Y2NbIr3 (P63/mmc), Hf substituting for Nb, 1 in 6; r²SCAN; DOS near E<sub>F</sub> (about ±0.4 eV): 0.616 states/eV per atom
Y<sub>3</sub>C (Immm), (010)-oriented surface, t<sub>film</sub> = 9.9 Å; HSE; computed energy band gap: 0.0 eV
InZnSr<sub>4</sub> (P4/mmm), (110)-oriented surface, t<sub>film</sub> = 5.6 Å; GGA-PBEsol; specific surface energy: 0.5 J m⁻²
orthorhombic perovskite TiBaO<sub>3</sub>, Cr substitutional on Ti (Cr<sub>Ti</sub>), 1 in every 8 substituted; r2SCAN+rVV10; substitution energy: 4.2 eV
AlTaSe4 (P2/m); HSE06+D3(BJ); computed energy band gap: 0.0 eV
TiTa<sub>6</sub>C<sub>7</sub> (R-3m), Mo substitutional on Ta (Mo<sub>Ta</sub>) (site 3 of 3), dopant: Mo, 5.56%; r²SCAN; DOS near E<sub>F</sub> (about ±0.4 eV): 0.305 states/eV per atom
SnSi<sub>2</sub>Ge<sub>3</sub> (P2<sub>1</sub>), neutral Ge vacancy (V<sub>Ge</sub>) (next to 3 Si and 1 Sn), 24-site supercell, all Δμ = 0 relative to the elemental phases; r²SCAN; formation enthalpy: 2.2 eV
Ba3Sr5Bi8O20 (Pm); HSE (remark: doubtful: it includes the strain energy of another functional's geometry); Sr<sub>2</sub>Bi<sub>2</sub>O<sub>5</sub>–Ba<sub>2</sub>Bi<sub>2</sub>O<sub>5</sub> mixing energy (Pnma endmembers as reference): 2.138 meV per atom
W<sub>3</sub>NbSe<sub>4</sub>Te<sub>4</sub> (P3m1); r²SCAN (remark: doubtful); DOS near E<sub>F</sub> (about ±0.4 eV): 0.244 states/eV per atom
IrAg2Zn5 (C2/m), Fe substituting for Ir, 1 in 4; r²SCAN (remark: doubtful); net μ<sub>spin</sub> per cell: 2.478 Bohr magnetons
ScRb<sub>3</sub>F<sub>6</sub> (Fm-3m); rSCAN (remark: doubtful: it includes the strain energy of another functional's geometry); E<sub>f</sub>: -3.5 eV per atom
Al<sub>4</sub>Ni<sub>5</sub>Sc (P4/mmm), (110)-oriented surface, t<sub>film</sub> = 8.2 Å; r²SCAN; mean nearest-neighbour distance: 2.441 Å; film thickness measured between the outermost atomic centers: 6.772 Å; closest atom–atom distance: 2.341 Å